Simulation summary

According to r2SCAN on r2SCAN+rVV10 geometries, a surface Zr atom (bonded to H and 6 O; 1.2 Å below the adsorbate-free surface's top heavy atom) beside intact adsorbed Si2H6 on (1̄11)-oriented monoclinic ZrO₂ after surface hydroxylation (4.5 × 10¹⁴ OH/cm² in bridging sites) (surface coverage 0.75 nm⁻²) (remark: a bond of the surface opens) has a Bader charge of Zr (ground state) of 2.62 e and a Bader charge of Zr (with the core hole, counting its charge) of 2.61 e.